Computed values

We ran r2SCAN on Ca13In6F43 (R3) and found that its DOS(E_F) is 0.11 per eV per atom.
We ran r2SCAN on Zr₄Ti₂In₃C₃ (C2/c) and found that its average Bader volume per Zr atom is 14.3 Å³, its average Bader volume per Ti atom is 10.8 Å³, its average Bader volume per In atom is 28.1 Å³ and its average Bader volume per C atom is 14.6 Å³.
We ran r2SCAN+rVV10 on In₂PaBr₄Cl₂ (C2/m) and found that its average electron effective mass is 6.40 m_e.
We ran r2SCAN+U on Na3Ni2ScO6 (C2/m) and found that its ΔH_f is -1.93 eV atom⁻¹.
We ran r2SCAN on ScZnAl (Immm) and found that its real part of the dielectric constant at a wavelength of 633 nm is -1.0 and its optical dielectric constant (imaginary part, 633 nm) is 13.
When Ca₁₁(CN₂)₂N₆ (P4₂/mnm) is calculated with r2SCAN shifted to the HSE06 gap, the RI (long-wavelength limit) is 2.23, the optical dielectric constant is 4.96, the n(589 nm) is 2.45, the birefringence in the long-wavelength limit is 0.168, the birefringence Δn at 589 nm is 0.288 and the lowest photon energy with direct absorption coefficient α_dir ≥ 1 μm⁻¹ is 2.29 eV.
When C6H5Cl3KNO5Ru (P-1) is calculated with r2SCAN+rVV10 shifted to the HSE06 gap, the RI (long-wavelength limit) is 1.88, the optical dielectric constant is 3.54, the n(589 nm) is 1.97, the birefringence in the long-wavelength limit is 0.399, the birefringence Δn at 589 nm is 0.488 and the Abbe coefficient is 13.
When TlCaHgBr₅ (C2/c) is calculated with r2SCAN+rVV10, the cell volume per atom is 34.1 A^3/atom.